Calculated properties

When a neutral O interstitial in WC-type ZrSe (space group P-6m2) (54-atom cell, Se-rich) is calculated with HSE (remark: doubtful: it includes the strain energy of another functional's geometry), the formation enthalpy is -3.76 eV.
We ran HSE on the (11-20) surface of BaCaAs2 (space group P-6m2) (7.1 Å film) (remark: doubtful: the cells may differ in a second way, such as a distortion that only some of them made, so their differences needn't come from the stated change) and found that its computed E_g is 0.00 eV.
We ran r2SCAN+rVV10 on the Mn_In defect (site 1 of 2) in InSb (space group Cmcm) (Mn doping level: 8.33%) and found that its near-Fermi-level density of states (DOS, window half-width ≈ 0.4 eV) is 0.367 states/eV per atom, its degree of spin polarisation around E_F is -0.67 %, its net spin magnetic moment per cell is 4.658 μB and its largest on-site spin moment is 4.635 μB.
When a (11-20)-oriented GaTi6N surface (space group R-3) (film 7.7 angstroms in thickness) is calculated with HSE, the WF is 3.68 eV.
We ran r²SCAN on a (100)-oriented Al2GaPdLa surface (space group Imm2) (film 8.6 angstroms in thickness) and found that its E_surf is 1.26 J m-2.
When Zn3SrHg4O8 (space group R-3m) is calculated with GGA-PBEsol, the formation energy per atom is -1.03 eV per atom.
We ran HSE on an atomically thin sheet of TeSe2 (remark: doubtful: the cell's symmetry or starting geometry may have kept it from a lower structure) and found that its unit cell dimension a is 3.929 Å, its lattice constant b is 5.133 Å and its thickness t measured between outermost atomic centres is 1.784 Å.
We ran HSEsol on a (010)-oriented V5TaC6 surface (space group C2/m) (film 4.4 angstroms in thickness) and found that its WF is 4.47 eV.
When Sn2HfS5Se (space group Cm) is calculated with r2SCAN+rVV10, the CBM effective mass is 0.82 m₀.
We ran PBEsol+U on the (010) surface of FeBi2SnO6 (space group P21/c) (6.0 Å film) and found that its EA is 3.40 eV.
We ran GGA-PBEsol on the neutral P_Al defect (site 5 of 5) in Al5InN5P (space group P3m1) (48-atom simulation cell) and found that its near-Fermi-level density of states (DOS, window half-width ≈ 0.4 eV) is 0.085 states/eV per atom.
We ran r²SCAN on Cu3MnSr2As4 (space group P-4m2) (remark: not the ground state) and found that its unit cell dimension a is 4.351 Å and its unit-cell edge length c is 10.20 Å.
When Al2SrTe4 (space group P4/nbm) is calculated with GGA-PBEsol, the CBM effective mass is 0.26 m₀.
We ran GGA-PBEsol on a (001)-oriented MoHfGe surface (space group Pnma) (film 4.1 angstroms in thickness) and found that its near-Fermi-level density of states (DOS, window half-width ≈ 0.2 eV) is 0.916 states/eV per atom.
We ran r2SCAN+rVV10 on a (100)-oriented Sn2Mg2GeO8 surface (space group C2/m) (film 15.0 angstroms in thickness) and found that its EA is 3.26 eV.
We ran HSE on a (11-20)-oriented Al2La2Se surface (space group R-3m) (film 8.7 angstroms in thickness) and found that its near-Fermi-level density of states (DOS, window half-width ≈ 0.2 eV) is 0.470 states/eV per atom.